We ran DFT (r2SCAN) on tetragonal Ca$_{2}$RuAgN (#123) and found that its absolute value of the nuclear quadrupole coupling constant of ruthenium is 245 MHz, its highest Ru NQR frequency is 73.5 MHz, its V$_{zz}$(Ag) is 2.43 ×10²¹ V/m², its η$_{Q}$(Ag) is 0.00, its V$_{zz}$(N) is -5.41 ×10²¹ V/m² and its η$_{Q}$(N) is 0.00. When orthorhombic Ag$_{2}$CdGeTe$_{2}$Se$_{2}$ (#42) is calculated with r2SCAN+rVV10, the absolute value of the nuclear quadrupole coupling constant of germanium is 5.54 MHz, the highest Ge NQR frequency is 0.917 MHz, the V$_{zz}$(Te) is 47.9 ×10²¹ V/m², the η$_{Q}$(Te) is 0.62, the V$_{zz}$(Se) is 28.4 ×10²¹ V/m² and the η$_{Q}$(Se) is 0.18. When tetragonal La$_{2}$Pd$_{4}$ZnAs$_{3}$ (#115) is calculated with DFT (r2SCAN), the absolute value of the nuclear quadrupole coupling constant of zinc is 0.797 MHz and the highest Zn NQR frequency is 0.239 MHz. When TaNbSn4 (I4/mcm) is calculated with DFT (r2SCAN), the absolute value of the nuclear quadrupole coupling constant of niobium is 65.3 MHz, the highest Nb NQR frequency is 10.9 MHz, the V$_{zz}$(Sn) is -20.0 ×10²¹ V/m² and the η$_{Q}$(Sn) is 0.20. We ran DFT (r2SCAN) on rhombohedral SrNiCuGe (#160) and found that its absolute value of the nuclear quadrupole coupling constant of nickel is 14.6 MHz, its highest Ni NQR frequency is 7.32 MHz, its V$_{zz}$(Cu) is 7.52 ×10²¹ V/m², its η$_{Q}$(Cu) is 0.00, its absolute value of the nuclear quadrupole coupling constant of copper is 40.0 MHz and its highest Cu NQR frequency is 20.0 MHz. We ran DFT (r2SCAN) on monoclinic CaNi$_{2}$B$_{2}$ (#15) and found that its absolute value of the nuclear quadrupole coupling constant of nickel is 12.9 MHz, its highest Ni NQR frequency is 6.72 MHz, its V$_{zz}$(B) is 1.23 ×10²¹ V/m², its η$_{Q}$(B) is 0.24, its absolute value of the nuclear quadrupole coupling constant of boron is 1.20 MHz and its highest B NQR frequency is 0.608 MHz. We ran DFT (r2SCAN) on Ba2SrZn9 (R-3m) and found that its absolute value of the nuclear quadrupole coupling constant of strontium is 63.5 MHz and its highest Sr NQR frequency is 10.6 MHz. When tetragonal MoPt$_{6}$In (#123) is calculated with DFT (r2SCAN), the absolute value of the nuclear quadrupole coupling constant of indium is 35.9 MHz and the highest In NQR frequency is 5.98 MHz. We ran r2SCAN+rVV10 on monoclinic C$_{8}$H$_{8}$ClNO (#9) and found that its absolute value of the nuclear quadrupole coupling constant of nitrogen is 3.15 MHz, its highest N NQR frequency is 2.78 MHz, its V$_{zz}$(Cl) is 36.4 ×10²¹ V/m², its η$_{Q}$(Cl) is 0.02, its absolute value of the nuclear quadrupole coupling constant of chlorine is 71.9 MHz and its highest Cl NQR frequency is 36.0 MHz. When BaSrO2 (P4/mmm) is calculated with DFT (r2SCAN), the absolute value of the nuclear quadrupole coupling constant of strontium is 1.26 MHz and the highest Sr NQR frequency is 0.210 MHz. We ran DFT (r2SCAN) on monoclinic CeCoGa (#12) and found that its absolute value of the nuclear quadrupole coupling constant of gallium is 25.6 MHz and its highest Ga NQR frequency is 14.7 MHz. We ran DFT (r2SCAN) on monoclinic Ca$_{2}$Mg$_{6}$Zn (#12) and found that its absolute value of the nuclear quadrupole coupling constant of zinc is 5.78 MHz and its highest Zn NQR frequency is 1.63 MHz.